Computed values

| formula | system | method | remark | oxygen-17 quadrupolar coupling C_Q [MHz] | η (EFG) |
|---|---|---|---|---|---|
| a-InGaZnO4 (cooling rate 270 K/ps) | O atom (neighbours Ga at 1.86 Å (which has 5 O), In at 2.16 Å (6 O), In at 2.22 Å (5 O); 2.62 Å from the defect) at interstitial H (charge -1; as H on metal; nearest metals Zn at 1.6 Å, In at 2.1 Å, Ga at 2.3 Å, Ga at 2.9 Å and Ga at 3.0 Å) | HSE06 on r²SCAN geometries | such values missed their lab check; a learned potential made the glass; usually not the lowest form at this charge | 5.13 | 0.63 |